Computed values

r2SCAN predicts that Ta5Zn18 (space group P-3m1) has a formation energy from the elements of -0.05 eV/atom.